Calculated properties

When tetragonal FeGaMn2 (#123) is calculated with DFT-PBEsol, the formation energy is -0.05 eV per atom.